First-principles data

LC-ωPBE-D3(BJ)/SMD//B3LYP-D4 run on aqueous cleavage of the Si-N bond of Si(NH2)3-N(SiH3)2 (a cluster model of silicon nitride) by HO2⁻ (keeping its O-O bond), with 3 extra explicit water molecules and 1 M etchant, via an associative route (remark: this method missed its lab check; the change with temperature is unreliable; ωB97M-V's Si-N barriers are far below those from measured etch rates) finished: log10 of the Eyring rate constant per bond (s⁻¹) at 80 °C and 1 M etchant = -0.5
PBE0-D3(BJ)/SMD//B3LYP-D4 run on H3PO4-mediated W–O bond scission in the WO3 model cluster WO2(OH)-OWO2OH in water, extra explicit waters: 3, etchant: 1 M, path: new group binds to the metal first (remark: this method missed its lab check; the change with temperature is unreliable; rough, as its top isn't a saddle; the metal has fewer neighbors than in many solids, so may react far more easily than its film; the metal may hold too few waters; ωB97M-V's barriers on metals are below measured ones; forms with a further bridge, which can be much lower, were left out) finished: log10 of the Eyring rate constant per bond (s⁻¹) at 80 °C and 1 M etchant = 9.3, log10 of the Eyring rate constant per bond (s⁻¹) at 160 °C and 1 M etchant = 9.5
r²SCAN-D4/SMD//B3LYP-D4 run on the aqueous cleavage of the Si-O bond of Si(OSiH3)2(OH)-OSiH3 (a cluster model of SiO2) by H2F3⁻, 3 further explicit waters, etchant at 1 mol/L, associative path (remark: this method missed its lab check; the change with temperature is unreliable) finished: log10 of the Eyring rate constant per bond (s⁻¹) at 80 °C and 1 M etchant = 5.2
LC-ωPBE-D3(BJ)/SMD//B3LYP-D4 run on aqueous cleavage of the Si-O bond of Si(OH)3-OSO2OH (a cluster model of SiO2 in sulfuric acid) by acid hydrolysis with H3O⁺, with 3 extra explicit water molecules and 1 M etchant, via an associative route (remark: this method missed its lab check; the change with temperature is unreliable; probably too high, as the hydronium must stay beside the bond) finished: log10 of the Eyring rate constant per bond (s⁻¹) at 80 °C and 1 M etchant = 6.2, log10 of the Eyring rate constant per bond (s⁻¹) at 160 °C and 1 M etchant = 5.4
PBE0-D3(BJ)/SMD//B3LYP-D4 run on aqueous cleavage of the Si-O bond of Si(OH)3-OAl(OH)3⁻ (a cluster model of a silicate of Al) by water (helped by H3PO4), with 3 extra explicit water molecules and 1 M etchant, via an associative route (remark: this method missed its lab check; the change with temperature is unreliable; the metal has fewer neighbors than in many solids, so may react far more easily than its film; the metal may hold too few waters; forms with a further bridge, which can be much lower, were left out) finished: log10 of the Eyring rate constant per bond (s⁻¹) at 80 °C and 1 M etchant = 0.7, log10 of the Eyring rate constant per bond (s⁻¹) at 160 °C and 1 M etchant = 1.2
PBE0-D3(BJ)/SMD//B3LYP-D4 run on the aqueous cleavage of the Ge-O bond of Ge(OH)3-OH by HF, 3 further explicit waters, etchant at 1 mol/L, associative path (remark: this method missed its lab check; the change with temperature is unreliable) finished: log10 of the Eyring rate constant per bond (s⁻¹) at 80 °C and 1 M etchant = 5.5
LC-ωPBE-D3(BJ)/SMD//B3LYP-D4 run on reaction of H3O⁺(aq) with the HfO2 model cluster Hf(OH)3-OHf(OH)3 that hydrolyzes the Hf–O bond, 1 further explicit water, etchant at 1 mol/L, hydrolysis (remark: this method missed its lab check; the change with temperature is unreliable; the metal has fewer neighbors than in many solids, so may react far more easily than its film; the metal may hold too few waters; with so few waters the separated reactants lie too high, so the etchant seems too reactive; ωB97M-V's barriers on metals are below measured ones; forms with a further bridge, which can be much lower, were left out) finished: log10 of the Eyring rate constant per bond (s⁻¹) at 80 °C and 1 M etchant = 4.2, log10 of the Eyring rate constant per bond (s⁻¹) at 160 °C and 1 M etchant = 5.7
LC-ωPBE-D3(BJ)/SMD//B3LYP-D4 run on the aqueous cleavage of the Si-N bond of Si(NHSiH3)2(OH)-NHSiH3 (a cluster model of silicon nitride) by water (helped by H3PO4), 3 further explicit waters, etchant at 1 mol/L, associative path (remark: this method missed its lab check; the change with temperature is unreliable; ωB97M-V's Si-N barriers are far below those from measured etch rates) finished: log10 of the Eyring rate constant per bond (s⁻¹) at 80 °C and 1 M etchant = 3.8, log10 of the Eyring rate constant per bond (s⁻¹) at 160 °C and 1 M etchant = 3.3
r²SCAN-D4/SMD//B3LYP-D4 run on the aqueous cleavage of the Si-N bond of Si(OH)2-NH in the ring Si(OH)2NH(SiH2NH) (a cluster model of silicon nitride) by OH⁻, 3 further explicit waters, etchant at 1 mol/L, associative path (remark: this method missed its lab check; the change with temperature is unreliable; ωB97M-V's Si-N barriers are far below those from measured etch rates) finished: log10 of the Eyring rate constant per bond (s⁻¹) at 80 °C and 1 M etchant = 6.1
PBE0-D3(BJ)/SMD//B3LYP-D4 run on the aqueous cleavage of the Si-N bond of Si(NH2)3-N(SiH3)2 (a cluster model of silicon nitride) by HF with HCl, 3 further explicit waters, etchant at 1 mol/L, its parts already together, associative path (remark: this method missed its lab check; the change with temperature is unreliable; probably overstates the barrier, as another protonated group would leave first; ωB97M-V's Si-N barriers are far below those from measured etch rates) finished: per-bond log10 TST rate (rate in s⁻¹) for 1 M preassociated etchant at T = 80 °C = 1.6
DLPNO-CCSD(T)/CBS//B3LYP-D4 plus ωB97M-V/SMD solvation run on splitting of Si(OH)3-OSiH3 (model cluster for SiO2) at its Si–O bond by aqueous HF with two etchant molecules taking part, 3 additional explicit water molecules, 1 M preassociated etchant, associative pathway (remark: this method missed its lab check; the change with temperature is unreliable) finished: per-bond log10 TST rate (rate in s⁻¹) for 1 M preassociated etchant at T = 80 °C = 1.3
ωB97M-V/C-PCM//B3LYP-D4 run on the aqueous cleavage of the Si-Si bond of Si(SiH3)(CH3)(OH)-SiH3 (a cluster model of silicon with carbon) by F⁻, 3 further explicit waters, etchant at 1 mol/L, associative path (remark: this method missed its lab check; the change with temperature is unreliable) finished: log10 of the Eyring rate constant per bond (s⁻¹) at 80 °C and 1 M etchant = 4.1
LC-ωPBE-D3(BJ)/SMD//B3LYP-D4 run on the aqueous cleavage of the Si-O bond of SiH(OH)2-OSiH3 (a cluster model of hydrogen silsesquioxane) by water (helped by H3PO4), 3 further explicit waters, etchant at 1 mol/L, associative path (remark: this method missed its lab check; the change with temperature is unreliable) finished: log10 of the Eyring rate constant per bond (s⁻¹) at 80 °C and 1 M etchant = -0.5, log10 of the Eyring rate constant per bond (s⁻¹) at 160 °C and 1 M etchant = -0.1
LC-ωPBE-D3(BJ)/SMD//B3LYP-D4 run on Si–Si bond rupture in aqueous medium with HF as the etching species (silicon represented by the cluster SiH2(SiH3)–SiH3), no further explicit waters, etchant at 1 mol/L, direct path with no adduct (remark: this method missed its lab check; the change with temperature is unreliable) finished: log10 of the Eyring rate constant per bond (s⁻¹) at 80 °C and 1 M etchant = -16.3
ωB97M-V/C-PCM//B3LYP-D4 run on HCl-mediated Ga–N bond scission in the GaN model cluster Ga(OH)2(H2O)-NH2 in water, 3 additional explicit water molecules, 1 M preassociated etchant, incoming ligand binds to the metal first (remark: this method missed its lab check; the change with temperature is unreliable; the metal has fewer neighbors than in many solids, so may react far more easily than its film; the metal may hold too few waters; ωB97M-V's barriers on metals are below measured ones) finished: per-bond log10 TST rate (rate in s⁻¹) for 1 M preassociated etchant at T = 80 °C = 7.6
DLPNO-CCSD(T)/CBS//B3LYP-D4 plus ωB97M-V/SMD solvation run on Si-O bond breaking by NH3 in the water-solvated Si(CH3)(OH)2-OSiH3 cluster model of a low-permittivity organosilicate, with 3 extra explicit water molecules and 1 M etchant, via an associative route (remark: this method missed its lab check; the change with temperature is unreliable) finished: log10 of the Eyring rate constant per bond (s⁻¹) at 80 °C and 1 M etchant = -6.6
ωB97M-V/C-PCM//B3LYP-D4 run on aqueous cleavage of the Si-N bond of Si(OH)3-N(SiH3)2 (a cluster model of silicon nitride) by HO2⁻ (keeping its O-O bond), with 3 extra explicit water molecules and 1 M etchant, via an associative route (remark: this method missed its lab check; the change with temperature is unreliable; ωB97M-V's Si-N barriers are far below those from measured etch rates) finished: log10 of the Eyring rate constant per bond (s⁻¹) at 80 °C and 1 M etchant = 2.6
PBE0-D3(BJ)/SMD//B3LYP-D4 run on Si-N cleavage reaction in silicon nitride wet etching by aqueous HF2⁻ (model cluster Si(NH2)2(OH)-NH2), with 3 extra explicit water molecules and 1 M etchant, via an associative route (remark: this method missed its lab check; the change with temperature is unreliable; ωB97M-V's Si-N barriers are far below those from measured etch rates) finished: log10 of the Eyring rate constant per bond (s⁻¹) at 80 °C and 1 M etchant = 5.7
LC-ωPBE-D3(BJ)/SMD//B3LYP-D4 run on the aqueous cleavage of the Si-N bond of SiF3-N(SiH3)2 (a cluster model of silicon nitride) by two HF, 3 further explicit waters, etchant at 1 mol/L, its parts already together, associative path (remark: this method missed its lab check; the change with temperature is unreliable; ωB97M-V's Si-N barriers are far below those from measured etch rates) finished: per-bond log10 TST rate (rate in s⁻¹) for 1 M preassociated etchant at T = 80 °C = 4.9
ωB97M-V/C-PCM//B3LYP-D4 run on Si–Ge bond oxidation in SiH2(OH)-Ge(SiH3)3 (SiGe model cluster) by aqueous HO2⁻, explicit solvation by 3 extra waters, 1 molar etchant, oxidation in more than one elementary step (remark: this method missed its lab check; the change with temperature is unreliable; ωB97M-V's barriers for Ge and SiGe are far above those from measured etch rates) finished: log10 of the Eyring rate constant per bond (s⁻¹) at 80 °C and 1 M etchant = 8.4
r²SCAN-D4/SMD//B3LYP-D4 run on the aqueous cleavage of the Si-Si bond of SiH(SiH3)2-SiH3 (a cluster model of silicon) by NH2O⁻, 3 further explicit waters, etchant at 1 mol/L, associative path (remark: this method missed its lab check; the change with temperature is unreliable) finished: log10 of the Eyring rate constant per bond (s⁻¹) at 80 °C and 1 M etchant = 0.8
PBE0-D3(BJ)/SMD//B3LYP-D4 run on HBr-mediated In–N bond scission in the InN model cluster InCl2(H2O)-NH2 in water, 3 additional explicit water molecules, 1 M preassociated etchant, incoming ligand binds to the metal first (remark: this method missed its lab check; the change with temperature is unreliable; the metal has fewer neighbors than in many solids, so may react far more easily than its film; the metal may hold too few waters; ωB97M-V's barriers on metals are below measured ones) finished: per-bond log10 TST rate (rate in s⁻¹) for 1 M preassociated etchant at T = 80 °C = 5.4
ωB97M-V/C-PCM//B3LYP-D4 run on Si–Si oxidation in Si(OH)2F–SiH3 (Si cluster model) by CH3COOOH(aq), explicit solvation by 3 extra waters, 1 molar etchant, oxidation in more than one elementary step (remark: this method missed its lab check; the change with temperature is unreliable) finished: log10 of the Eyring rate constant per bond (s⁻¹) at 80 °C and 1 M etchant = 0.8
PBE0-D3(BJ)/SMD//B3LYP-D4 run on the aqueous cleavage of the Si-Si bond of SiH2(OH)-Si(SiH3)2GeH3 (a cluster model of SiGe) by OH⁻, 3 further explicit waters, etchant at 1 mol/L, associative path (remark: this method missed its lab check; the change with temperature is unreliable) finished: log10 of the Eyring rate constant per bond (s⁻¹) at 80 °C and 1 M etchant = 3.6
PBE0-D3(BJ)/SMD//B3LYP-D4 run on wet-etch step in which HF and H3O⁺ in water jointly break the Si-N bond of the SiCN cluster model Si(OH)3-N(CH3)2, 3 additional explicit water molecules, 1 M preassociated etchant, associative pathway (remark: this method missed its lab check; the change with temperature is unreliable; ωB97M-V's Si-N barriers are far below those from measured etch rates) finished: per-bond log10 TST rate (rate in s⁻¹) for 1 M preassociated etchant at T = 80 °C = 8.1
LC-ωPBE-D3(BJ)/SMD//B3LYP-D4 run on the aqueous cleavage of the Si-F bond of Si(OH)3-F by NH3, 3 further explicit waters, etchant at 1 mol/L, associative path (remark: this method missed its lab check; the change with temperature is unreliable) finished: log10 of the Eyring rate constant per bond (s⁻¹) at 80 °C and 1 M etchant = 0.7
r²SCAN-D4/SMD//B3LYP-D4 run on wet-chemical oxidation of SiGe by aqueous peracetic acid as modeled at the Ge-H bond of the GeH(SiH3)2-H cluster, one-step oxidation, [etchant] = 1 M, 3 extra explicit H2O (remark: this method missed its lab check; the change with temperature is unreliable; B3LYP-D4 and ωB97M-V disagree, so the saddle may be misplaced; ωB97M-V's barriers for Ge and SiGe are far above those from measured etch rates) finished: log10 of the Eyring rate constant per bond (s⁻¹) at 80 °C and 1 M etchant = 1.3
r²SCAN-D4/SMD//B3LYP-D4 run on the aqueous oxidation of the Ge-Ge bond of Ge(GeH3)3-GeH3 (a cluster model of germanium) by peracetic acid, 3 further explicit waters, etchant at 1 mol/L, one-step oxidation (remark: this method missed its lab check; the change with temperature is unreliable; B3LYP-D4 and ωB97M-V disagree, so the saddle may be misplaced; ωB97M-V's barriers for Ge and SiGe are far above those from measured etch rates) finished: log10 of the Eyring rate constant per bond (s⁻¹) at 80 °C and 1 M etchant = -2.4
PBE0-D3(BJ)/SMD//B3LYP-D4 run on aqueous-phase Si–O bond scission in the SiO2 cluster model SiF3-OSi(OH)3 by HF in the presence of H3PO4, 3 additional explicit water molecules, 1 M preassociated etchant, associative pathway (remark: this method missed its lab check; the change with temperature is unreliable) finished: per-bond log10 TST rate (rate in s⁻¹) for 1 M preassociated etchant at T = 80 °C = 5.1, per-bond log10 TST rate (rate in s⁻¹) for 1 M preassociated etchant at T = 160 °C = 4.3
ωB97M-V/C-PCM//B3LYP-D4 run on HF-mediated Si–O bond scission in the SiO2 model cluster Si(OSiH3)(OH)2-OSiH3 in water, with 2 extra explicit water molecules and 1 M etchant, via an associative route (remark: this method missed its lab check; the change with temperature is unreliable) finished: log10 of the Eyring rate constant per bond (s⁻¹) at 80 °C and 1 M etchant = -0.2
PBE0-D3(BJ)/SMD//B3LYP-D4 run on the aqueous oxidation of the Ge-Si bond of Ge(SiH3)2(OH)-SiH3 (a cluster model of SiGe) by H2O2, 3 further explicit waters, etchant at 1 mol/L, multistep oxidation (remark: this method missed its lab check; the change with temperature is unreliable; ωB97M-V's barriers for Ge and SiGe are far above those from measured etch rates) finished: log10 of the Eyring rate constant per bond (s⁻¹) at 80 °C and 1 M etchant = -3.2
LC-ωPBE-D3(BJ)/SMD//B3LYP-D4 run on HCl-mediated In–As bond scission in the InAs model cluster In(OH)2(H2O)-AsH2 in water, 3 additional explicit water molecules, 1 M preassociated etchant, incoming ligand binds to the metal first (remark: this method missed its lab check; the change with temperature is unreliable; the metal has fewer neighbors than in many solids, so may react far more easily than its film; the metal may hold too few waters; ωB97M-V's barriers on metals are below measured ones) finished: per-bond log10 TST rate (rate in s⁻¹) for 1 M preassociated etchant at T = 80 °C = -0.1